formula  space group  theory  formation energy [eV atom⁻¹]
Na2HgSiTe4  #121  r²SCAN+rVV10  -0.5
LiVPO4  #91  r²SCAN  -2.5
Bi2ZnPdO6  #14  r²SCAN  -1.1
Re2Cu8Al5  #139  r²SCAN+rVV10  -0.2
Hf2PdCu  #225  PBE  -0.3
AlS4  I41/amd  r²SCAN+rVV10  -0.4
CaLaIrI  #164  r²SCAN+rVV10  -1.0
Ba3Ir4Si4  #217  PBEsol  -0.7
double perovskite Ba2YBiO6  #225  r²SCAN+rVV10  -2.7
ordered Mg0.4Zn0.6Pt  #65  r²SCAN  -0.8
SnP2S6  R3  r²SCAN+rVV10  -0.4
Ca2PbI6  P-31m  r²SCAN+rVV10  -1.4